Calculated properties

Q: What does SOGGA11 give for monoclinic ordered Mo0.5W0.5Pt2Co (C2/m, monoclinic) (2:2 superlattice)?
A: The net magnetic moment μ is 0.13 μB/atom.

Task: estimate the DFT (r2SCAN) result for rhombohedral KGdSe2 (R-3m, rhombohedral).
Answer: net magnetic moment μ 1.75 μB/atom

Q: What does MVS give for tetragonal MgNd2CoCd (P4/mmm, tetragonal) (remark: doubtful)?
A: The net magnetic moment μ is 1.41 μB/atom.

Task: estimate the vdW-DF2 result for monoclinic Ti2W4MnCo (P2_1/m, monoclinic) (2:2 superlattice).
Answer: net magnetic moment μ 0.12 μB/atom

Task: estimate the DFT (r2SCAN) result for orthorhombic Fe3Pt (Pmmn, orthorhombic).
Answer: net magnetic moment μ 2.20 μB/atom
Measurements on Fe3Pt (Cu3Au type, Pm-3m) find a saturation moment per atom of 2.24 μB (0 K, ordered state).

Q: What does hybrid DFT (HSE06) give for orthorhombic WRh2Co (Ama2, orthorhombic)?
A: The net magnetic moment μ is 0.39 μB/atom.

Task: estimate the DFT (r2SCAN) result for tetragonal BaCrNiAs2 (I-4m2, tetragonal) (remark: doubtful).
Answer: net magnetic moment μ 0.40 μB/atom

Task: estimate the mBEEF result for monoclinic TiNi2Pt2 (P2/m, monoclinic) (1:1 superlattice).
Answer: net magnetic moment μ 0.39 μB/atom

Q: What does TASK give for Fe6AlGa (Pmmm) (3 + 3 superlattice)?
A: The net magnetic moment μ is 1.91 μB/atom.

Task: estimate the DFT-LDA result for tetragonal Fe2CuCo2NiGa2 (P-4m2, tetragonal).
Answer: net magnetic moment μ 0.96 μB/atom

Q: What does AM05+SOC give for FeNi4 (I4/m)?
A: The net magnetic moment μ is 1.01 μB/atom.
Measurements on Fe0.2Ni0.8 (alloy, Fm-3m) find a saturation moment per atom of 1.04 μB.

Task: estimate the DFT-LDA result for orthorhombic Co3Ni3Pt2 (Pmmn, orthorhombic) (2:2 superlattice).
Answer: net magnetic moment μ 0.93 μB/atom